{"compound": "indium(III) phosphide", "space_group": "F-43m", "system": "ordered Bi-for-P substitution (1 per 8 P sites), electrically neutral F-43m cell of In8P7Bi, shear loading along [11-2] on (111), fully relaxed apart from the imposed shear", "method": "r2SCAN", "strain perpendicular to the slip plane at a shear strain of 35% [%]": -0.9, "strain perpendicular to the slip plane at a shear strain of 38.5% [%]": -1.0, "strain perpendicular to the slip plane at a shear strain of 42% [%]": -1.2}
{"compound": "hexagonal tungsten carbide", "space_group": "P-6m2", "system": "WC structure, sheared on the (11-20) plane in the [0001] direction, all other stresses zero", "method": "r2SCAN", "strain perpendicular to the slip plane at a shear strain of 1.4% [%]": 0.0, "strain perpendicular to the slip plane at a shear strain of 3.5% [%]": 0.1, "strain perpendicular to the slip plane at a shear strain of 7% [%]": 0.4, "strain perpendicular to the slip plane at a shear strain of 10.5% [%]": 0.8, "strain perpendicular to the slip plane at a shear strain of 14% [%]": 1.4, "strain perpendicular to the slip plane at a shear strain of 17.5% [%]": 2.1}
{"compound": "cubic indium(III) antimonide", "space_group": "F-43m", "system": "(111)[1-10] shear loading, all other σij = 0", "method": "r2SCAN", "strain perpendicular to the slip plane at a shear strain of 21% [%]": 0.1, "strain perpendicular to the slip plane at a shear strain of 24.5% [%]": -0.1, "strain perpendicular to the slip plane at a shear strain of 28% [%]": -0.4, "strain perpendicular to the slip plane at a shear strain of 31.5% [%]": -0.8, "strain perpendicular to the slip plane at a shear strain of 35% [%]": -1.5}
{"compound": "ZrAl3", "space_group": "I4/mmm", "system": "D023 structure, in shear on (001) along [010], other stresses relaxed", "method": "r2SCAN", "strain perpendicular to the slip plane at a shear strain of 1.4% [%]": 0.0, "strain perpendicular to the slip plane at a shear strain of 3.5% [%]": 0.1, "strain perpendicular to the slip plane at a shear strain of 7% [%]": 0.3, "strain perpendicular to the slip plane at a shear strain of 10.5% [%]": 0.7, "strain perpendicular to the slip plane at a shear strain of 14% [%]": 1.1, "strain perpendicular to the slip plane at a shear strain of 17.5% [%]": 1.6}
{"compound": "tetragonal iridium dioxide", "space_group": "P42/mnm", "system": "rutile-type structure, shear on (001) along [010], other stresses relaxed", "method": "r2SCAN", "remark": "run without spin, though a magnetic state lies lower at the highest stress", "strain perpendicular to the slip plane at a shear strain of 36.8% [%]": -2.7, "strain perpendicular to the slip plane at a shear strain of 38.5% [%]": -3.9}
{"compound": "cubic gallium antimonide", "space_group": "F-43m", "system": "(111)[11-2] shear loading, all other σij = 0", "method": "r2SCAN", "strain perpendicular to the slip plane at a shear strain of 21% [%]": 0.2, "strain perpendicular to the slip plane at a shear strain of 24.5% [%]": 0.0, "strain perpendicular to the slip plane at a shear strain of 28% [%]": -0.2, "strain perpendicular to the slip plane at a shear strain of 31.5% [%]": -0.5, "strain perpendicular to the slip plane at a shear strain of 35% [%]": -0.9}
{"compound": "Ru", "space_group": "P63/mmc", "system": "in shear on (0001) along [2-1-10], other stresses relaxed", "method": "r2SCAN", "strain perpendicular to the slip plane at a shear strain of 1.4% [%]": 0.0, "strain perpendicular to the slip plane at a shear strain of 3.5% [%]": 0.1, "strain perpendicular to the slip plane at a shear strain of 7% [%]": 0.4}
{"compound": "aluminum nitride", "space_group": "P63mc", "system": "ordered Sb-for-N substitution (1 per 8 N sites), wurtzite-type, uncharged Al8N7Sb cell in space group P3m1, under pure shear stress along [-12-10] on (10-10), remaining stresses relaxed", "method": "r2SCAN", "strain perpendicular to the slip plane at a shear strain of 1.4% [%]": 0.0, "strain perpendicular to the slip plane at a shear strain of 3.5% [%]": 0.1, "strain perpendicular to the slip plane at a shear strain of 7% [%]": 0.4, "strain perpendicular to the slip plane at a shear strain of 10.5% [%]": 1.0, "strain perpendicular to the slip plane at a shear strain of 14% [%]": 1.7, "strain perpendicular to the slip plane at a shear strain of 17.5% [%]": 2.5}
{"compound": "tetragonal tantalum trialuminide", "space_group": "I4/mmm", "system": "tI8 D0₂₂, shear loading on (110) toward [1-11], all other stresses relaxed", "method": "r2SCAN", "strain perpendicular to the slip plane at a shear strain of 1.4% [%]": 0.0, "strain perpendicular to the slip plane at a shear strain of 3.5% [%]": 0.0, "strain perpendicular to the slip plane at a shear strain of 7% [%]": 0.1, "strain perpendicular to the slip plane at a shear strain of 10.5% [%]": 0.1, "strain perpendicular to the slip plane at a shear strain of 14% [%]": 0.2, "strain perpendicular to the slip plane at a shear strain of 17.5% [%]": 0.2}
{"compound": "cubic indium(III) arsenide", "space_group": "F-43m", "system": "(111)[11-2] shear loading, all other σij = 0", "method": "r2SCAN", "strain perpendicular to the slip plane at a shear strain of 1.4% [%]": 0.0, "strain perpendicular to the slip plane at a shear strain of 3.5% [%]": 0.0, "strain perpendicular to the slip plane at a shear strain of 7% [%]": 0.0, "strain perpendicular to the slip plane at a shear strain of 10.5% [%]": 0.0, "strain perpendicular to the slip plane at a shear strain of 14% [%]": 0.0, "strain perpendicular to the slip plane at a shear strain of 17.5% [%]": -0.2}
{"compound": "cubic strontium fluoride", "space_group": "Fm-3m", "system": "fluorite, sheared on the (111) plane in the [11-2] direction, all other stresses relaxed to zero", "method": "r2SCAN", "remark": "past the first instability in r2SCAN", "strain perpendicular to the slip plane at a shear strain of 24.5% [%]": 1.4, "strain perpendicular to the slip plane at a shear strain of 28% [%]": 2.0, "strain perpendicular to the slip plane at a shear strain of 31.5% [%]": 2.3, "strain perpendicular to the slip plane at a shear strain of 32.4% [%]": 2.3, "strain perpendicular to the slip plane at a shear strain of 33.2% [%]": 2.0, "strain perpendicular to the slip plane at a shear strain of 35% [%]": 1.5}
{"compound": "tetragonal magnesium fluoride", "space_group": "P42/mnm", "system": "rutile-type structure, shear on (110) along [001], other stresses relaxed", "method": "r2SCAN", "strain perpendicular to the slip plane at a shear strain of 21% [%]": 2.1, "strain perpendicular to the slip plane at a shear strain of 24.5% [%]": 3.0, "strain perpendicular to the slip plane at a shear strain of 28% [%]": 4.1}
{"compound": "cubic scandium trialuminide", "space_group": "Pm-3m", "system": "L12 phase, under P = 4 GPa, shear on the (111) plane in the [11-2] direction, remaining stress components relaxed, shear stress and strain referred to the hydrostatically compressed state", "method": "r2SCAN", "strain perpendicular to the slip plane at a shear strain of 1.4% [%]": 0.0, "strain perpendicular to the slip plane at a shear strain of 3.5% [%]": 0.1, "strain perpendicular to the slip plane at a shear strain of 7% [%]": 0.4, "strain perpendicular to the slip plane at a shear strain of 10.5% [%]": 1.0, "strain perpendicular to the slip plane at a shear strain of 14% [%]": 1.9, "strain perpendicular to the slip plane at a shear strain of 17.5% [%]": 2.7}
{"compound": "hexagonal carbon", "space_group": "P63/mmc", "system": "graphite-type structure, (10-10)[-12-10] shear, all other stress components relaxed", "method": "r2SCAN+rVV10", "remark": "past the first instability in r2SCAN+rVV10", "strain perpendicular to the slip plane at a shear strain of 21% [%]": 2.3, "strain perpendicular to the slip plane at a shear strain of 24.5% [%]": 3.2, "strain perpendicular to the slip plane at a shear strain of 25.4% [%]": 3.4, "strain perpendicular to the slip plane at a shear strain of 26.2% [%]": 3.6, "strain perpendicular to the slip plane at a shear strain of 28% [%]": 4.1, "strain perpendicular to the slip plane at a shear strain of 31.5% [%]": 5.5}
{"compound": "orthorhombic iridium monosilicide", "space_group": "Pnma", "system": "MnP-type, b < a < c, (101)[010] shear, all other stress components relaxed", "method": "r2SCAN", "strain perpendicular to the slip plane at a shear strain of 1.4% [%]": 0.0, "strain perpendicular to the slip plane at a shear strain of 3.5% [%]": 0.1, "strain perpendicular to the slip plane at a shear strain of 7% [%]": 0.5, "strain perpendicular to the slip plane at a shear strain of 10.5% [%]": 1.2, "strain perpendicular to the slip plane at a shear strain of 14% [%]": 1.9}
{"compound": "NbAl3", "space_group": "I4/mmm", "system": "D022 structure, in biaxial tension in (110), equal strains in the plane, free along its normal", "method": "r2SCAN", "remark": "past the first instability in r2SCAN", "out-of-plane strain at 14% biaxial strain [%]": -2.4, "out-of-plane strain at 16% biaxial strain [%]": -2.7, "out-of-plane strain at 18% biaxial strain [%]": -2.9, "out-of-plane strain at 20% biaxial strain [%]": -3.2, "out-of-plane strain at 22% biaxial strain [%]": -3.4, "out-of-plane strain at 24% biaxial strain [%]": -3.6}